DFT results

Formula, Space group, System, Theory, Remark, Result
amorphous Ga₂O₃ (a-Ga₂O₃), -, "Ga atom (with a share of the trapped electrons; neighbours O at 1.99, 2.02, 2.13 and 2.26 Å; nearest metal Ga at 2.45 Å; 1.45 Å from the defect) at an O vacancy (charge 0; the missing O was bonded to 3 Ga; nearest metals Ga at 1.4 Å, Ga at 1.5 Å, Ga at 2.3 Å, Ga at 3.2 Å and Ga at 3.6 Å)", r2SCAN, not checked against measurements; a learned potential made the glass; with the core hole its sign may differ, initial-state Ga 1s binding-energy shift (relative to its element's mean in the defect-free film) -0.14 eV; initial-state Ga 1s binding-energy shift (relative to the same atom without the defect) -0.14 eV
CoCp(CO)2 adsorbed on bare Mo(110), -, molecularly adsorbed at 0.89 per nm², r2SCAN+rVV10, -, net Bader charge on the adsorbate -2.21 e; work function change on adsorption -0.72 eV
"Pt(111), with a quarter layer of O in fcc hollows (2×2)", -, "band of the symmetric Pt-O stretch of O bonded to three Pt (4 modes per cell), 1.1 nm² cell", rev-vdW-DF2, not checked against measurements, "infrared intensity (per cell, field normal to the surface) 11 km/mol"
wurtzite ZnO doped with 50% Mg on the cation sites, -, "biaxially strained (+2%) (0001) film, single Zn₂₄Mg₂₄O₄₈ SQS, coherent polarization reversal through the layered hexagonal phase", r2SCAN+rVV10, -, spontaneous polarization (half the charge switched along c) 70.1 μC/cm²; mean travel of the anions relative to the cations 1.011 Å; effective charge of an anion over its travel -2.05 e
gaseous GeMe2I2, -, name: diiododimethylgermane, ωB97M-V//ωB97X-D3(BJ), -, I 5p share of the orbital emptied by vertical ionization 99 %; root-mean-square radius of the orbital emptied by vertical ionization 2.5 Å
gas-phase reaction GaMe(OMe)2 → Ga(OMe)2 + Me, -, -, PBE0-D3(BJ), not checked against measurements, bond dissociation enthalpy at 298 K 309.1 kJ/mol; reaction entropy at 298 K and 1 bar 155 J/(mol K)
amorphous oxide with a metal composition of In:Ga:Zn = 2:1:3, -, "O atom (bonded to 2 In, 1 Ga and 1 Zn; 3.52 Å from the defect) at interstitial H (charge +1; as a hydroxyl; nearest metals Zn at 2.5 Å, Zn at 2.5 Å, In at 2.7 Å, Zn at 2.7 Å and In at 3.0 Å)", r2SCAN, such values missed their lab check; a learned potential made the glass, quadrupole coupling C_Q of ¹⁷O 2.69 MHz; field-gradient asymmetry η 0.16
cubic indium monophosphide, "F4̄3m, no. 216", "C substituting for In (C_{In}), q = 0, 1 unpaired e⁻, off-site C", PBEsol (partly with r2SCAN force constants) + T-matrix and Boltzmann transport, the same calculation in r2SCAN missed its lab check; leaves out scattering by the defect's spin or reorientation, lattice thermal conductivity at 300 K (1e17 defects/cm³) 50.9 W/(m K); lattice thermal conductivity at 300 K (1e18 defects/cm³) 48.9 W/(m K); lattice thermal conductivity at 300 K (1e19 defects/cm³) 37.9 W/(m K); lattice thermal conductivity at 300 K (1e20 defects/cm³) 18.7 W/(m K); lattice thermal conductivity at 300 K (1e21 defects/cm³) 7.60 W/(m K)
α-cristobalite SiO₂(101) surface with a single-silanol density of 4.9 nm⁻², -, "reaction O-Hf(C5H5)(NMe2)2* + H → O-Hf(C5H5)(NMe2)* + HNMe2 (ligand's removal by a hydrogen atom; following O-H* + HfCp(NMe2)3 → O-Hf(C5H5)(NMe2)2* + HNMe2; the grafted Hf is bonded to one O of the surface), 1.63 nm² slab cell", HSE06-D3(BJ)//r2SCAN+rVV10, not checked against measurements, "reaction energy (from the separated reactants to the separated products, at the best site found) -0.26 eV"
"Ruddlesden-Popper-type Sr₃Ti₂O₇ with 2 K and 2 Ta substituting for Sr and Ti, respectively, per 2 formula units", -, "most stable configuration found, fully relaxed cell, C2 symmetry", r2SCAN+rVV10, not checked against measurements, effective coordination number of Sr 9.4; largest displacement of Sr from its ideal site 0.14 Å; mean bond length of Ta 1.977 Å; shortest bond of Ta 1.891 Å; effective coordination number of Ta 5.8; largest displacement of Ta from its ideal site 0.13 Å
4H-SiC, P63mc, "Ti on Si's site next to a vacancy of C, on the hexagonal site of C and the quasi-cubic site of Si, net spin 0 μB at charge 0 and 1 μB at charge -1", r2SCAN, the spin is unsure; a lower electronic state was found; such values missed their lab check, emission width at 0 K (electron capture at charge 0) 0.38 eV; emission width at 0 K (hole capture at charge -1) 0.37 eV
Ge(100)-(2×1)-H phase with all dimers doubly occupied as H–Ge–Ge–H, -, "band of the Ge-H stretch of GeH bonded to three Ge (4 modes per cell) at the reacting site before the step Ge-H* + Hf(NMe2)4 → Ge-Hf(NMe2)3* + HNMe2, lateral cell size 1.3 nm²", rev-vdW-DF2, -, mean length of the stretching bonds 1.557 Å